{"formula": "amorphous-phase InGaZnO4", "case": "O atom (bonded to 2 In and 2 Zn; 3.33 Å from the defect) at an O vacancy (charge 0; the missing O was bonded to 1 In, 1 Ga and 1 Zn; nearest metals In at 1.6 Å, Ga at 1.7 Å, Zn at 2.2 Å, Zn at 3.0 Å and Ga at 3.6 Å)", "xc": "DFT-r2SCAN", "remark": "such values missed their lab check; a learned potential made the glass", "¹⁷O C_Q [MHz]": 1.88, "quadrupole asymmetry parameter η": 0.29}
{"formula": "amorphous indium gallium zinc oxide with an atomic ratio of In:Ga:Zn = 2:1:2", "case": "O atom (bonded to 2 In, 1 Ga and 1 Zn; 2.90 Å from the defect) at an O vacancy holding two H (charge +2; as one H on metal and a hydroxyl; the missing O was bonded to 2 In, 1 Ga and 1 Zn; nearest metals Zn at 1.9 Å, In at 2.2 Å, Ga at 2.4 Å, In at 2.6 Å and Zn at 3.2 Å)", "xc": "DFT-r2SCAN", "remark": "such values missed their lab check; a learned potential made the glass", "¹⁷O C_Q [MHz]": -1.88, "quadrupole asymmetry parameter η": 0.31}
{"formula": "amorphous indium gallium zinc oxide with an atomic ratio of In:Ga:Zn = 3:1:2", "case": "O atom (bonded to 2 In and 1 Ga; 3.05 Å from the defect) at an O vacancy holding two H (charge 0; as two H on metals; the missing O was bonded to 2 In and 1 Ga; nearest metals Ga at 1.8 Å, In at 2.1 Å, In at 2.4 Å, Ga at 3.4 Å and Zn at 3.5 Å)", "xc": "HSE06 on r2SCAN geometries", "remark": "such values missed their lab check; a learned potential made the glass", "¹⁷O C_Q [MHz]": 5.38}
{"formula": "amorphous In-Ga-Zn oxide (In:Ga:Zn = 1:2:1)", "case": "O atom (bonded to 2 In and 1 Ga at 1.82 to 2.16 Å), defect-free, quenched sample 1", "xc": "LAK on r2SCAN geometries", "remark": "such values missed their lab check; a learned potential made the glass", "¹⁷O C_Q [MHz]": 4.42}
{"formula": "amorphous indium gallium zinc oxide with an atomic ratio of In:Ga:Zn = 2:2:1", "case": "O atom (bonded to 2 In and 1 Ga at 1.89 to 2.31 Å), defect-free, quenched sample 1", "xc": "HSE06 on r2SCAN geometries", "remark": "such values missed their lab check; a learned potential made the glass", "¹⁷O C_Q [MHz]": -3.81}
{"formula": "amorphous indium-gallium oxide (1:5 In:Ga)", "case": "O atom (bonded to 2 In and 1 Ga; 3.56 Å from the defect) at an O vacancy (charge +2; the missing O was bonded to 2 In and 2 Ga; nearest metals Ga at 2.0 Å, In at 2.4 Å, In at 3.0 Å, Ga at 3.1 Å and In at 3.3 Å)", "xc": "DFT-r2SCAN", "remark": "such values missed their lab check; a learned potential made the glass; includes a lasting rearrangement of the glass", "¹⁷O C_Q [MHz]": 5.99, "quadrupole asymmetry parameter η": 0.63}
{"formula": "amorphous-phase Ga2O3", "case": "O atom (bonded to 4 Ga; 3.21 Å from the defect) at interstitial H (charge -1; as a hydroxyl; nearest metals Ga at 2.0 Å, Ga at 2.5 Å, Ga at 2.5 Å, Ga at 3.1 Å and Ga at 3.7 Å)", "xc": "HSE06 on r2SCAN geometries", "remark": "such values missed their lab check; a learned potential made the glass; metals trap two of the electrons, and in HSE06 such forms are almost never as stable as charge +1", "¹⁷O C_Q [MHz]": -3.53}
{"formula": "amorphous In-Ga-Zn oxide (In:Ga:Zn = 1:3:2)", "case": "O atom (bonded to 2 Ga and 1 Zn; 2.52 Å from the defect) at an O vacancy holding one H (charge -1; as H on metal; the missing O was bonded to 1 In and 2 Ga; nearest metals Ga at 1.5 Å, Ga at 1.7 Å, In at 2.7 Å, Zn at 3.1 Å and In at 3.5 Å)", "xc": "LAK on r2SCAN geometries", "remark": "such values missed their lab check; a learned potential made the glass; metals trap two of the electrons, and in HSE06 such forms are almost never as stable as charge +1", "¹⁷O C_Q [MHz]": 4.99}
{"formula": "amorphous indium gallium zinc oxide with an atomic ratio of In:Ga:Zn = 5:1:6", "case": "O atom (bonded to 2 In and 1 Ga at 1.87 to 2.21 Å), defect-free, quenched sample 1", "xc": "r2SCAN with semicore states", "remark": "such values missed their lab check; a learned potential made the glass; the sign means little, as η is near 1", "¹⁷O C_Q [MHz]": 2.24}
{"formula": "amorphous In-Ga-Zn oxide (In:Ga:Zn = 2:1:1)", "case": "O atom (bonded to 1 In and 2 Ga; 3.23 Å from the defect) at interstitial H (charge -1; as H on metal; nearest metals Ga at 1.7 Å, Ga at 1.7 Å, Ga at 2.8 Å, Ga at 3.1 Å and Zn at 3.3 Å)", "xc": "LAK on r2SCAN geometries", "remark": "such values missed their lab check; a learned potential made the glass; usually not the lowest form at this charge", "¹⁷O C_Q [MHz]": 4.86}
{"formula": "amorphous indium gallium zinc oxide with an atomic ratio of In:Ga:Zn = 4:1:1", "case": "O atom (bonded to 2 In and 2 Ga; 3.29 Å from the defect) at interstitial H (charge -1; as H on metal; nearest metals In at 1.8 Å, In at 2.1 Å, Zn at 2.2 Å, Zn at 2.8 Å and Ga at 3.0 Å)", "xc": "HSE06 on r2SCAN geometries", "remark": "such values missed their lab check; a learned potential made the glass; the structure isn't a minimum in HSE06; usually not the lowest form at this charge", "¹⁷O C_Q [MHz]": -2.68}
{"formula": "amorphous gallium-zinc oxide (5:1 Ga:Zn)", "case": "O atom (bonded to 2 Ga and 1 Zn; 3.93 Å from the defect) at interstitial H (charge -1; as H on metal; nearest metals Ga at 1.7 Å, Ga at 2.0 Å, Ga at 2.2 Å, Ga at 2.7 Å and Ga at 2.9 Å)", "xc": "HSE06 on r2SCAN geometries", "remark": "such values missed their lab check; a learned potential made the glass; usually not the lowest form at this charge", "¹⁷O C_Q [MHz]": 4.92}
{"formula": "amorphous indium-zinc oxide (1:1 In:Zn)", "case": "O atom (bonded to 2 In and 1 Zn at 1.96 to 2.14 Å), defect-free, quenched sample 1", "xc": "r2SCAN with semicore states", "remark": "such values missed their lab check; a learned potential made the glass", "¹⁷O C_Q [MHz]": 4.33}
{"formula": "amorphous indium-zinc oxide (1:3 In:Zn)", "case": "O atom (bonded to 1 In and 3 Zn; 2.78 Å from the defect) at an O vacancy (charge 0; the missing O was bonded to 1 In and 3 Zn; nearest metals Zn at 1.4 Å, Zn at 1.8 Å, In at 2.0 Å, Zn at 2.5 Å and Zn at 3.1 Å)", "xc": "HSE06 on r2SCAN geometries", "remark": "such values missed their lab check; a learned potential made the glass; the structure isn't a minimum in HSE06", "¹⁷O C_Q [MHz]": 2.12}
{"formula": "amorphous indium gallium zinc oxide with an atomic ratio of In:Ga:Zn = 2:3:1", "case": "O atom (bonded to 2 In and 1 Ga; 3.33 Å from the defect) at an O vacancy holding one H (charge +1; as H on metal; the missing O was bonded to 1 In and 2 Ga; nearest metals Ga at 1.7 Å, In at 2.0 Å, Ga at 2.8 Å, Ga at 2.9 Å and Ga at 3.3 Å)", "xc": "LAK on r2SCAN geometries", "remark": "such values missed their lab check; a learned potential made the glass", "¹⁷O C_Q [MHz]": 5.14}
{"formula": "amorphous indium gallium zinc oxide with an atomic ratio of In:Ga:Zn = 1:1:4", "case": "O atom (bonded to 1 In and 3 Zn; 2.86 Å from the defect) at an O vacancy holding one H (charge +1; as H on metal; the missing O was bonded to 4 Zn; nearest metals Zn at 2.1 Å, Zn at 2.3 Å, Zn at 2.4 Å, Zn at 2.6 Å and Zn at 3.3 Å)", "xc": "LAK on r2SCAN geometries", "remark": "such values missed their lab check; a learned potential made the glass; includes a lasting rearrangement of the glass", "¹⁷O C_Q [MHz]": 2.16}
{"formula": "amorphous-phase In2O3", "case": "O atom (neighbours In at 2.17 Å (which has 5 O), In at 2.22 Å (5 O), In at 2.28 Å (4 O), In at 2.32 Å (6 O); 3.64 Å from the defect) at an O vacancy (charge 0; the missing O was bonded to 3 In; nearest metals In at 1.5 Å, In at 1.8 Å, In at 3.0 Å, In at 3.6 Å and In at 3.7 Å)", "xc": "LAK on r2SCAN geometries", "remark": "such values missed their lab check; a learned potential made the glass; the sign means little, as η is near 1", "¹⁷O C_Q [MHz]": -1.19, "quadrupole asymmetry parameter η": 0.92}
{"formula": "amorphous indium gallium zinc oxide with an atomic ratio of In:Ga:Zn = 1:1:2", "case": "O atom (bonded to 2 Ga and 2 Zn at 1.94 to 2.09 Å), defect-free, quenched sample 6", "xc": "HSE06 on r2SCAN geometries", "remark": "such values missed their lab check; a learned potential made the glass", "¹⁷O C_Q [MHz]": -1.69}
{"formula": "amorphous indium gallium zinc oxide with an atomic ratio of In:Ga:Zn = 5:1:3", "case": "O atom (bonded to 2 In, 1 Ga and 1 Zn; 2.86 Å from the defect) (the lower in coupling of 2 such) at an O vacancy holding one H (charge +1; as H on metal; the missing O was bonded to 2 In and 1 Zn; nearest metals In at 2.1 Å, In at 2.1 Å, Zn at 2.2 Å, In at 3.2 Å and Zn at 3.2 Å)", "xc": "LAK on r2SCAN geometries", "remark": "such values missed their lab check; a learned potential made the glass", "¹⁷O C_Q [MHz]": -1.40}
{"formula": "amorphous In-Ga-Zn oxide (In:Ga:Zn = 4:2:3)", "case": "O atom (bonded to 2 In and 1 Ga; 2.64 Å from the defect) at an O vacancy holding two H (charge +2; as one H on metal and a hydroxyl; the missing O was bonded to 4 In; nearest metals In at 2.1 Å, In at 2.3 Å, In at 2.6 Å, In at 2.6 Å and In at 3.3 Å)", "xc": "DFT-r2SCAN", "remark": "such values missed their lab check; a learned potential made the glass", "¹⁷O C_Q [MHz]": 3.86, "quadrupole asymmetry parameter η": 0.82}
{"formula": "amorphous In-Ga oxide (In:Ga = 1:1)", "case": "O atom (bonded to 2 In and 1 Ga at 1.85 to 2.15 Å) (the lower in coupling of 2 such), defect-free, quenched sample 4", "xc": "HSE06 on r2SCAN geometries", "remark": "such values missed their lab check; a learned potential made the glass", "¹⁷O C_Q [MHz]": 4.02}
{"formula": "amorphous indium gallium zinc oxide with an atomic ratio of In:Ga:Zn = 1:3:6", "case": "O atom (bonded to 1 Ga and 3 Zn; 2.88 Å from the defect) at interstitial H (charge -1; as a hydroxyl; nearest metals Zn at 2.3 Å, Zn at 2.4 Å, Ga at 2.4 Å, Zn at 2.7 Å and Zn at 2.9 Å)", "xc": "HSE06 on r2SCAN geometries", "remark": "such values missed their lab check; a learned potential made the glass; metals trap two of the electrons, and in HSE06 such forms are almost never as stable as charge +1", "¹⁷O C_Q [MHz]": 3.00}
{"formula": "amorphous gallium-zinc oxide (2:1 Ga:Zn)", "case": "O atom (bonded to 1 Ga and 2 Zn; 3.50 Å from the defect) at interstitial H (charge -1; as H on metal; nearest metals Ga at 1.6 Å, Zn at 1.8 Å, Ga at 2.9 Å, Ga at 3.2 Å and Zn at 3.2 Å)", "xc": "DFT-r2SCAN", "remark": "such values missed their lab check; a learned potential made the glass; usually not the lowest form at this charge; includes a lasting rearrangement of the glass", "¹⁷O C_Q [MHz]": 3.61, "quadrupole asymmetry parameter η": 0.87}
{"formula": "amorphous indium gallium zinc oxide with an atomic ratio of In:Ga:Zn = 1:4:1", "case": "O atom (bonded to 1 In, 1 Ga and 1 Zn at 1.83 to 2.11 Å), defect-free, quenched sample 1", "xc": "r2SCAN with semicore states", "remark": "such values missed their lab check; a learned potential made the glass", "¹⁷O C_Q [MHz]": 5.18}